compound	space group	theory	excess enthalpy over a mechanical mixture of Pmm2 In$_3$AlSb$_4$ and Pmm2 In$_3$AlAs$_4$ [meV per atom]
ordered In$_{0.75}$Al$_{0.25}$Sb$_{0.125}$As$_{0.875}$	Amm2	GGA-PBE	8.524
In3AlSb2As2	Pmm2	MACE-MPA-0 (machine-learned potential)	21.83